Calculated properties

1. Co<sub>3</sub>Ga<sub>2</sub>Ge<sub>2</sub> (No. 71): HLE17 mean density of states in a window of roughly ±0.2 eV centred on E<sub>F</sub> 0.573 states/eV per atom
2. BaScSn (P4/nmm): mBEEF mean density of states in a window of roughly ±0.2 eV centred on E<sub>F</sub> 1.153 states/eV per atom
3. HfPdGeSi (No. 31): optB86b-vdW mean density of states in a window of roughly ±0.2 eV centred on E<sub>F</sub> 0.389 states/eV per atom
4. Sc2TiRu3Si3 (Amm2): r2SCAN meta-GGA mean density of states in a window of roughly ±0.2 eV centred on E<sub>F</sub> 0.331 states/eV per atom
5. GaAl<sub>2</sub>PBi<sub>2</sub> (No. 156), at the lattice parameters of GaAl<sub>2</sub>PSb<sub>2</sub>: r2SCAN meta-GGA mean density of states in a window of roughly ±0.2 eV centred on E<sub>F</sub> 0.067 states/eV per atom
6. Sn<sub>2</sub>Si<sub>2</sub>CGe<sub>3</sub> (No. 38), under 6 GPa: DFT-LDA mean density of states in a window of roughly ±0.2 eV centred on E<sub>F</sub> 0.140 states/eV per atom
7. PtNiAl<sub>2</sub> (No. 225): TPSS mean density of states in a window of roughly ±0.2 eV centred on E<sub>F</sub> 0.379 states/eV per atom, average Fermi velocity 8.140 10⁵ m/s
8. KRhF<sub>6</sub> (No. 148), under 20 GPa: r2SCAN meta-GGA mean density of states in a window of roughly ±0.2 eV centred on E<sub>F</sub> 0.540 states/eV per atom, degree of spin polarisation around E<sub>F</sub> -100 %, maximum local spin moment 1.044 μB
9. LuTa<sub>2</sub>Ge<sub>2</sub> (No. 139): HSE06 hybrid DFT mean density of states in a window of roughly ±0.2 eV centred on E<sub>F</sub> 0.227 states/eV per atom
10. TaNbWSi<sub>6</sub> (No. 3): DFT (PBEsol) mean density of states in a window of roughly ±0.2 eV centred on E<sub>F</sub> 0.306 states/eV per atom, Hill shear modulus 156.1 GPa, VRH Young's modulus 373.4 GPa, Voigt-Reuss-Hill Poisson ratio ν<sub>VRH</sub> 0.196, speed of sound (longitudinal, polycrystalline) 7.069 km s⁻¹, aggregate shear-wave velocity V<sub>S</sub> 4.346 km s⁻¹
11. Al<sub>2</sub>C (No. 164): HSE06+D3(BJ) mean density of states in a window of roughly ±0.2 eV centred on E<sub>F</sub> 0.115 states/eV per atom
12. CoRh2Pd (I-4m2): SCAN mean density of states in a window of roughly ±0.2 eV centred on E<sub>F</sub> 1.199 states/eV per atom, average Fermi velocity 2.651 10⁵ m/s, degree of spin polarisation around E<sub>F</sub> 0.70 %, maximum local spin moment 2.257 μB
13. Pd3Ge (Pm-3m): HSE06 hybrid DFT mean density of states in a window of roughly ±0.2 eV centred on E<sub>F</sub> 0.234 states/eV per atom, average Fermi velocity 2.803 10⁵ m/s
14. NbAsP (No. 129): HSE03 mean density of states in a window of roughly ±0.2 eV centred on E<sub>F</sub> 0.362 states/eV per atom
15. TiTa<sub>3</sub>Si<sub>2</sub> (No. 42), (001) plane strained biaxially by +1.5%: HSEsol mean density of states in a window of roughly ±0.2 eV centred on E<sub>F</sub> 0.443 states/eV per atom, E<sub>strain</sub> 9.652 meV per atom, average in-plane normal stress (+ tensile, − compressive) 6.466 GPa
16. SrAuAs (No. 187), at the lattice parameters of SrAuP: MS2 mean density of states in a window of roughly ±0.2 eV centred on E<sub>F</sub> 0.278 states/eV per atom, average Fermi velocity 4.220 10⁵ m/s